First-principles data

amorphous 1:2:1 indium-gallium-zinc oxide, In atom (bonded to 5 O; 3.08 Å from the defect) at an O vacancy holding one H (charge -1; as H on metal; the missing O was bonded to 1 In and 2 Ga; nearest metals Ga at 1.7 Å, Ga at 2.1 Å, Ga at 2.5 Å, In at 3.2 Å and In at 3.4 Å)
functional: r2SCAN
remark: not checked against measurements; a learned potential made the glass; metals trap two of the electrons, and in HSE06 such forms are almost never as stable as charge +1; includes a lasting rearrangement of the glass; without the cell's charged background, about 0.2 eV higher per unit of positive charge; with the core hole its sign may differ
initial-state In 1s core-level binding energy shift relative to the In average in the defect-free film: -0.29 eV
initial-state indium 1s core-electron binding energy minus that of the same atom without the defect: -0.08 eV

a-InGaO (In:Ga = 1:2), In atom (bonded to 4 O; to 6 O without the defect; 3.30 Å from the defect) at interstitial H (charge -1; as a hydroxyl; nearest metals Ga at 2.5 Å, In at 2.6 Å, Ga at 2.8 Å, In at 2.9 Å and Ga at 2.9 Å)
functional: r2SCAN
remark: not checked against measurements; a learned potential made the glass; metals trap two of the electrons, and in HSE06 such forms are almost never as stable as charge +1; includes a lasting rearrangement of the glass; without the cell's charged background, about 0.2 eV higher per unit of positive charge; with the core hole its sign may differ
initial-state In 1s core-level binding energy shift relative to the In average in the defect-free film: 0.31 eV
initial-state indium 1s core-electron binding energy minus that of the same atom without the defect: 0.35 eV

amorphous 3:2:1 indium-gallium-zinc oxide, In atom (bonded to 5 O; 3.55 Å from the defect) at interstitial H (charge +1; as a hydroxyl; nearest metals Ga at 2.5 Å, In at 2.6 Å, In at 2.8 Å, In at 3.1 Å and In at 3.3 Å)
functional: r2SCAN
remark: not checked against measurements; a learned potential made the glass; without the cell's charged background, about 0.2 eV higher per unit of positive charge; with the core hole its sign may differ
initial-state In 1s core-level binding energy shift relative to the In average in the defect-free film: 0.00 eV
initial-state indium 1s core-electron binding energy minus that of the same atom without the defect: 0.04 eV

amorphous In-Zn oxide (In:Zn = 5:1), In atom (bonded to 6 O; 3.39 Å from the defect) at interstitial H (charge -1; as H on metal; nearest metals In at 1.9 Å, In at 2.0 Å, In at 2.9 Å, In at 3.1 Å and In at 3.3 Å)
functional: r2SCAN
remark: not checked against measurements; a learned potential made the glass; usually not the lowest form at this charge; includes a lasting rearrangement of the glass; without the cell's charged background, about 0.2 eV higher per unit of positive charge; with the core hole its sign may differ
initial-state In 1s core-level binding energy shift relative to the In average in the defect-free film: -0.15 eV
initial-state indium 1s core-electron binding energy minus that of the same atom without the defect: 0.10 eV